Computed values

formula & space group & system & method & remark & result \\
\hline
Ba$_{2}$MgO$_{2}$Cl$_{2}$ & No. 12 & - & M05 & - & computed smallest direct gap 6.541 eV \\
V$_{4}$CN & No. 164 & - & PBEsol & - & formation energy -0.80 eV per atom \\
AuAlSe$_{2}$ & No. 122 & - & HSE06 & - & computed smallest direct gap 1.146 eV \\
Pb$_{4}$SnS$_{3}$Se$_{2}$ & No. 44 & (100) in-plane biaxial strain of -1% & r2SCAN & - & lowest optical phonon at the zone centre (negative if imaginary) -115.4 cm⁻¹ \\
Nb$_{4}$Au & No. 12 & - & PBEsol & - & density of states within about 0.2 eV of the Fermi level 0.907 states/eV per atom; shear modulus (Hill average) 57.24 GPa; Young's modulus (Hill average) 155.8 GPa; Poisson's ratio (Hill average) 0.361; longitudinal speed of sound in a polycrystal 4.912 km/s; transverse speed of sound in a polycrystal 2.291 km/s \\
YAgSi & No. 187 & - & PBEsol & - & bulk modulus 93 GPa \\
AlAsO4 & Cmcm & - & SevenNet-l3i5 (machine-learned potential) & - & shear modulus (Hill average) 66.77 GPa; Young's modulus (Hill average) 162.5 GPa; Poisson's ratio (Hill average) 0.217; longitudinal speed of sound in a polycrystal 6.630 km/s; transverse speed of sound in a polycrystal 3.985 km/s; elastic Debye temperature 591.5 K \\
V$_{4}$AlZn$_{5}$ & No. 1 & - & PBEsol & - & density 6.843 g/cm³; mean distance to the nearest neighbour 2.527 Å; lattice constant a 4.697 Å; lattice constant b 5.309 Å; lattice constant c 6.072 Å; mean distance from Al to its 12 nearest neighbours 2.685 Å \\
Pb$_{2}$SnSiAs$_{4}$ & No. 82 & - & r2SCAN & - & formation energy 0.01 eV per atom \\
GaB$_{3}$N$_{4}$ & No. 6 & lattice fixed to that of ScB$_{3}$N$_{4}$ & HSE06 & - & lowest optical phonon at the zone centre (negative if imaginary) 204.4 cm⁻¹ \\
BaZn$_{2}$Al & No. 166 & - & LDA & - & density of states within about 0.2 eV of the Fermi level 0.638 states/eV per atom; mean Fermi velocity 4.912 10⁵ m/s \\
CdSb$_{2}$ & No. 98 & (110) in-plane biaxial strain of +0.75% & HSE06 & - & computed band gap 0.33 eV \\
Mn$_{2}$RuGa$_{3}$ & No. 123 & - & r2SCAN & - & lattice constant a 3.031 Å; lattice constant c 9.270 Å; density 8.191 g/cm³; mean distance to the nearest neighbour 2.624 Å; mean distance from Ga to its 8 nearest neighbours 2.643 Å \\
Cs$_{2}$LiAlCl$_{6}$ & No. 225 & (111) in-plane biaxial strain of +1.5% & r2SCAN & - & volume 26.3 Å³ per atom \\
Rb$_{2}$NaLiSe$_{2}$ & No. 115 & - & PET-MAD-S 1.6 (machine-learned potential) & - & lowest optical phonon at the zone centre (negative if imaginary) 57.90 cm⁻¹; mean lattice thermal conductivity at 300 K 1.045 W/(m K); lattice thermal conductivity across the c axis at 300 K 1.148 W/(m K); lattice thermal conductivity along the c axis at 300 K 0.840 W/(m K); mean lattice thermal conductivity at 300 K with a single isotope of each element 1.051 W/(m K) \\
Cs$_{3}$RbSe$_{2}$ & No. 115 & - & PBEsol & - & bulk modulus 14 GPa \\
Ba$_{4}$Tl$_{3}$InBi$_{3}$As & No. 8 & - & PBEsol & - & bulk modulus 30 GPa \\
Ti$_{2}$N & No. 166 & - & PBEsol & - & lowest optical phonon at the zone centre (negative if imaginary) 231.9 cm⁻¹ \\
Ta$_{2}$Pt$_{3}$ & No. 139 & - & optB86b-vdW & - & volume 16.0 Å³ per atom \\
PbGe$_{2}$ & No. 141 & lattice fixed to that of SnGe$_{2}$ & optPBE-vdW & - & computed band gap 0.00 eV \\
Zr$_{2}$NbVN$_{4}$ & No. 25 & - & PBEsol & without LO-TO splitting & highest zone-center phonon 704 cm⁻¹ \\
TaVPd$_{10}$ & No. 12 & - & HSE06 & - & formation energy -0.47 eV per atom \\
BaRu$_{2}$O$_{6}$ & No. 162 & - & PBEsol & without LO-TO splitting & highest zone-center phonon 657 cm⁻¹ \\
TiPd$_{2}$O$_{6}$ & No. 162 & - & vdW-DF-cx & - & electron effective mass 0.63 electron masses \\
AgBC$_{4}$N$_{4}$ & No. 215 & - & RS-DDH & - & computed smallest direct gap 8.176 eV \\
H$_{2}$BiSbS$_{4}$ & No. 8 & - & rVV10 & doubtful & hole mass (harmonic mean over directions) 0.536 m_e \\
MgAg2SnSe4 & P-42m & - & r²SCAN+D3(BJ)-ATM & - & volume 27.0 Å³ per atom \\
Y$_{3}$AlSb$_{4}$ & No. 160 & - & PBEsol & - & volume 37.2 Å³ per atom \\
MnAgZnIn & No. 99 & under uniaxial strain of -2.25% in the [110] direction & PBEsol & doubtful: it relaxed to a cell whose proportions differ from the given one's by over 8% & magnetic moment 0.68 μB per atom \\
PtNi$_{5}$ & No. 123 & lattice fixed to that of CoNi$_{5}$ & PBEsol & without LO-TO splitting & highest zone-center phonon 338 cm⁻¹ \\
Ag$_{3}$Zn & No. 139 & - & PET-OMat-S (machine-learned potential) & without LO-TO splitting & highest zone-center phonon 156 cm⁻¹ \\
CrTi$_{2}$SiC$_{4}$ & No. 156 & - & PBEsol & - & formation energy 0.03 eV per atom \\